Calculated properties

Compound	Symmetry	System	Theory	Result
Y2IrSi2	C2/m	Mn substituting for Ir, 1 in 6	HSE12	electronic density of states near the Fermi level (within about 0.4 eV) 0.423 states/eV per atom
InGaAs2	R-3m	(11-20) surface, 9.6 Å film	PBEsol	E_vac − EF 4.7 eV